First-principles data

Cd1 Hg1 Se2 (R3m), on the lattice of HgZnSe2 by DFT (PBEsol) -> mean nearest-neighbour distance 2.546 Å, average Cd-site bond length (4 nearest neighbors) 2.542 Å
Ge1 Ta1 V1 (P3m1) by DFT-LDA -> formation energy from the elements 0.08 eV per atom